First-principles data

compound & symmetry & case & functional & remark & result \\
\hline
YNiSb$_{0.257}$Bi$_{0.743}$ & F$\bar{4}$3m & random solid solution & hybrid DFT (HSE06) & - & computed band gap 0.3 eV \\
orthorhombic magnesium metasilicate perovskite & - & fluorine on the oxygen site, 4c site (0.47, 0.25, 0.6), most favorable growth conditions for this defect & r2SCAN with HSE06 band edges & further charges may be stable & formation energy with Fermi level in mid gap 0.91 eV \\
NaBa$_{4}$Sb$_{3}$O$_{12}$ & Im$\bar{3}$m & missing barium atom & r2SCAN with HSE06 band edges & - & emission width at 300 K (electron capture at charge -1) 0.63 eV \\
Zr$_{6}$C$_{3}$N$_{2}$ & C2/m & (10$\bar{1}$) facet, outermost layer Zr, subsurface Zr$_{4}$C$_{3}$N$_{2}$ & DFT (r2SCAN) & - & outer atoms move out from slab middle (Zr) -0.12 Å \\
Na$_{2}$TiCl$_{4}$ & Pbam & (010) facet, outermost layer Cl, subsurface Ti, from the bulk band edges & hybrid DFT (HSE06) & - & ionization energy 4.8 eV \\
lithium hexafluoroniobate & R$\bar{3}$ & (01$\bar{1}$2) facet, outermost layer F, subsurface 2 F, from the bulk band edges & DFT (r2SCAN) & - & electron affinity 4.7 eV \\
lead tetraborate & Pmn2$_{1}$ & hydrogen interstitial defect & hybrid DFT (HSE06) & - & transition level above valence band (+1/-1) 4.15 eV; transition level below conduction band (+1/-1) 1.48 eV \\
SnSbF5 & Pbcm & - & hybrid DFT (HSE06) & - & computed layer band gap 5.40 eV \\
monoclinic zirconium oxide & P2$_{1}$/c & ruthenium on the zirconium site, growth conditions giving the lowest defect formation energy & r2SCAN with HSE06 band edges & further charges may be stable & formation energy with Fermi level at valence band top (charge -4) 18.07 eV \\
HfSi & Cmcm & (111) surface, ending in Si over Hf & DFT (r2SCAN) & - & outer atoms move out from slab middle (Si) 0.12 Å \\
CaZn$_{2}$As$_{2}$ & P$\bar{3}$m1 & neutral missing calcium atom, under calcium-rich conditions & DFT (r2SCAN) & - & unrelaxed formation energy 3.87 eV; change of net moment 0.0 μB \\
AgRuO$_{4}$ & I4$_{1}$/a & (001) facet, outermost layer 2 O, subsurface AgRu, pattern: 1 of 2 that end so & DFT (r2SCAN) & - & surface energy 0.3 J/m2 \\
SnMoO4 & I41md & neutral Sn vacancy, Sn-rich & DFT (r2SCAN) & - & unrelaxed formation energy 6.57 eV; change of net moment -4 μB \\
MgVN2 & P2/c & (110) surface, ending in N over Mg & DFT (r2SCAN) & - & moment within spheres of topmost atoms (V) 0.55 μB \\
Li4Nd3Ge4 & Immm & (100) surface, ending in Li4Nd3Ge4 over Li4Nd3Ge4 & DFT (r2SCAN) & - & work function 3.5 eV \\
Ba$_{2}$VN$_{3}$ & Cmce & neutral missing nitrogen atom, 8f site at (0, 0.1, 0.37), N-rich conditions & DFT (r2SCAN) & - & unrelaxed formation energy 3.83 eV \\
ordered Cd$_{0.2}$Zn$_{0.8}$Te$_{0.8}$Se$_{0.2}$ & Imm2 & tellurium on the selenium site, growth conditions giving the lowest defect formation energy & r2SCAN+rVV10 with HSE06 band edges & - & formation energy with Fermi level in mid gap -0.03 eV \\
monoclinic gallium(II) telluride & - & antimony on the tellurium site, on the 4i (0.34, 0, 0.32) site & r2SCAN+rVV10 with HSE06 band edges & - & transition level above valence band (0/-1) 0.09 eV; transition level below conduction band (0/-1) 1.59 eV \\
Cr$_{5}$Al$_{2}$C$_{3}$ & R$\bar{3}$m & (0001) facet, outermost layer Cr, subsurface C and Cr and, on the other side, outermost layer Al, subsurface Cr and C & DFT (r2SCAN) & - & mean surface energy 2.26 J/m²; mean tensile surface stress averaged over directions -0.5 N/m \\
glycine silver nitrate & P2$_{1}$/c & (010) facet, outermost layer Ag, subsurface O, from the bulk band edges & r2SCAN+rVV10 & - & ionization energy 5.4 eV \\
Sr2ZnP2 & Cmc21 & P on Zn's site, in the growth that favours it most & r2SCAN+rVV10 with HSE06 band edges & further charges may be stable & formation energy with Fermi level at valence band top (charge +3) 1.10 eV; formation energy with Fermi level at valence band top (charge +2) 1.09 eV; formation energy with Fermi level at valence band top (charge +1) 1.24 eV; formation energy with Fermi level at valence band top (charge 0) 1.82 eV; formation energy with Fermi level at valence band top (charge -1) 2.43 eV; formation energy with Fermi level at valence band top (charge -2) 3.90 eV \\
Ti$_{2}$Ni$_{2}$GaSb & I$\bar{4}$2d & (001) facet, outermost layer 2 Ni, subsurface Ti, from the bulk band edges & hybrid DFT (HSE06) & - & ionization energy 4.5 eV \\
Y$_{5}$Ge$_{1.5}$In$_{1.5}$ & P6$_{3}$/mcm & random solid solution & DFT (r2SCAN) & - & volume 27 Å³/atom \\
RuP3 & P-1 & Se on P's site, site 2i at 0.18 0.05 0.94 & r2SCAN with HSE06 band edges & further charges may be stable & transition level above valence band (+1/0) 1.91 eV; transition level below conduction band (+1/0) 0.02 eV \\
WMoO4 & P-1 & (100) surface, ending in half a plane of Mo over O & DFT (r2SCAN) & - & work function 3.8 eV \\
AuCrTe4 & P2/m & (001) surface, ending in half a plane of Te over half a plane of Au, half a plane of Te and Te & r2SCAN+rVV10 & - & tensile surface stress averaged over directions 0.3 N/m \\
MnPO$_{3}$F·2H$_{2}$O & P$\bar{1}$ & - & r2SCAN+U+rVV10 & - & layer electron affinity 1.30 eV; layer thickness between outermost nuclei 7.42 Å; layer spacing in the crystal 7.62 Å; shortest contact between layers 1.90 Å \\
ordered MgTe$_{0.25}$Se$_{0.75}$ & R3m & terbium on the magnesium site, 3a site, fractional coordinates 0, 0, 0.49, growth limit where the defect forms most readily & r2SCAN+rVV10 with HSE06 band edges & further charges may be stable & formation energy with Fermi level at valence band top (charge +1) -0.53 eV; formation energy with Fermi level at valence band top (charge 0) 1.51 eV; formation energy with Fermi level at valence band top (charge -1) 4.45 eV \\
Mg2Ti3O8 & P63mc & N on O's site, site 2b at 1/3 2/3 0.79 & hybrid DFT (HSE06) & further charges may be stable & transition level above valence band (+3/-1) 1.79 eV; transition level below conduction band (+3/-1) 2.60 eV \\
GaN$_{0.923}$P$_{0.077}$ & F$\bar{4}$3m & random solid solution & DFT (r2SCAN) & - & mixing energy 68.6 meV/atom; interaction parameter 1.933 eV per shared site; density 5.92 g/cm³; volume above Vegard's law -0.1 % \\
zinc-blende InP & F-43m & Se on P's site next to Zn on In's site & hybrid DFT (HSE06) & - & binding energy (positive if they attract) (Se_P(+1) + Zn_In(-1) → Se_P–Zn_In(0)) 0.47 eV \\
Cu$_{2}$CdSiSe$_{2}$S$_{2}$ & C2 & lithium on the cadmium site & r2SCAN with HSE06 band edges & - & transition level above valence band (0/-1) 0.10 eV; transition level below conduction band (0/-1) 1.77 eV \\